crystal, symmetry, method, result
hexagonal NiO2 (nickel dioxide), #186, r2SCAN+U+rVV10, layer thickness between outermost nuclei 1.89 Å; layer strain when freed -0.2 %; layer spacing in the crystal 4.35 Å; shortest contact between layers 2.94 Å
rhombohedral InCl3 (indium(III) chloride), #148, r2SCAN+rVV10, layer thickness between outermost nuclei 2.89 Å; layer strain when freed 0.2 %; layer spacing in the crystal 5.92 Å; shortest contact between layers 3.68 Å
trigonal ScYC, #156, r2SCAN+rVV10, layer thickness between outermost nuclei 2.52 Å; layer strain when freed 0.5 %; layer spacing in the crystal 5.94 Å; shortest contact between layers 3.91 Å
monoclinic PSeS3, #14, r2SCAN+rVV10, layer thickness between outermost nuclei 4.12 Å; layer spacing in the crystal 5.72 Å; shortest contact between layers 3.49 Å
AgSeO3, P21/m, r2SCAN+rVV10, layer thickness between outermost nuclei 6.04 Å; layer spacing in the crystal 7.07 Å; shortest contact between layers 3.15 Å
orthorhombic Ti2IBr3, #31, r2SCAN+U+rVV10, layer thickness between outermost nuclei 3.28 Å; layer strain when freed 0.0 %; layer spacing in the crystal 6.46 Å; shortest contact between layers 3.96 Å
monoclinic TaMnSe4, #12, r2SCAN+rVV10, layer thickness between outermost nuclei 3.08 Å; layer spacing in the crystal 6.05 Å; shortest contact between layers 3.63 Å
orthorhombic ZnAu2Ba6, #69, r2SCAN+rVV10, layer thickness between outermost nuclei 3.82 Å; layer spacing in the crystal 7.54 Å; shortest contact between layers 4.70 Å
monoclinic KH3Se2O6, #14, r2SCAN+rVV10, layer thickness between outermost nuclei 6.68 Å; layer spacing in the crystal 8.04 Å; shortest contact between layers 2.82 Å
SiSe2, P-4m2, r2SCAN+rVV10, layer thickness between outermost nuclei 2.91 Å; layer strain when freed 0.0 %; layer spacing in the crystal 5.87 Å; shortest contact between layers 3.88 Å
NaMg2(SO3)2(OH)·H2O, P-1, r2SCAN+rVV10, layer thickness between outermost nuclei 7.35 Å; layer spacing in the crystal 6.65 Å; shortest contact between layers 1.75 Å
GdH2Cl, R-3m, r2SCAN+rVV10, layer thickness between outermost nuclei 6.83 Å; layer strain when freed 0.0 %; layer spacing in the crystal 9.78 Å; shortest contact between layers 3.66 Å
C8H6CaO5, P21/c, r2SCAN+rVV10, layer thickness between outermost nuclei 13.07 Å; layer spacing in the crystal 10.95 Å; shortest contact between layers 2.16 Å
SiSe, Cmc21, r2SCAN+rVV10, layer thickness between outermost nuclei 4.23 Å; layer spacing in the crystal 7.02 Å; shortest contact between layers 3.84 Å
monoclinic BaS2F10, #15, r2SCAN+rVV10, layer thickness between outermost nuclei 6.43 Å; layer spacing in the crystal 7.88 Å; shortest contact between layers 2.82 Å
rhombohedral Nb2CSe2, #166, r2SCAN+rVV10, layer thickness between outermost nuclei 5.89 Å; layer strain when freed 0.0 %; layer spacing in the crystal 9.12 Å; shortest contact between layers 3.76 Å